## fluorite-type PtSn2
r2SCAN meta-GGA results
plasma frequency: 5.94 eV
rms Fermi velocity: 10.1 ×10⁵ m/s
resistivity times mean free path: 14.6 ×10⁻¹⁶ Ω m²